We ran r2SCAN+rVV10 with HSE06 band edges on the P63/mmc Ti3Al(0001)/Cmc21 Si2N2O(010) interface (remark: this method failed a lab check: a barrier's change between two metals on one substrate) and found that its Schottky barrier height for electrons is 3.23 eV and its Schottky barrier height for holes is 3.42 eV.